Simulation summary

Calculations on the (100) facet of Cs2RbMnO4 (Imm2) (thickness t = 6.3 Å) with HISS yield a calculated bandgap energy of 3.50 eV.

With HISS, we obtain for the (101) facet of MnAl (P4/mmm) (thickness t = 12.8 Å) a calculated bandgap energy of 0.00 eV.

With r2SCAN-L, we obtain for Rb2InBiI6 (Fm-3m) a calculated bandgap energy of 0.60 eV.

Calculations on the (100) surface of Ga2SbS4 (I4/m) (7.2 Å film) with r2SCAN meta-GGA yield a calculated bandgap energy of 0.00 eV.

With HISS+SOC, we obtain for the (11-20) facet of InGa3P3Sb (P3m1) (thickness t = 10.1 Å) a calculated bandgap energy of 1.65 eV.

With HSE06 hybrid DFT, we obtain for the (010) surface of Ir2Al8Ge (C2/m) (14.2 Å film) a calculated bandgap energy of 0.00 eV.

Calculations on a two-dimensional crystal of GeTe (P3m1) (N = 2 layers) with r2SCAN+rVV10 yield a calculated bandgap energy of 1.05 eV. In experiments on bulk GeTe (R3m), the optical gap is 0.8 eV (crystalline, approximate absorption edge, probably Burstein-shifted above the true gap).

With r2SCAN+SOC, we obtain for In2Al2P3Sb (Cm) a calculated bandgap energy of 0.73 eV.

Calculations on AgIn (P2_1/m) with HISS yield a calculated bandgap energy of 0.00 eV.

With r2SCAN+SOC, we obtain for the (010) surface of Sr2ZnPBi (P21/m) (6.7 Å film) a calculated bandgap energy of 0.90 eV.

Calculations on chalcopyrite ZnSiN2 with GW (G0W0@r2SCAN) yield a calculated bandgap energy of 4.69 eV.

With HSE06 hybrid DFT, we obtain for LaYPS (R3m) a calculated bandgap energy of 0.00 eV.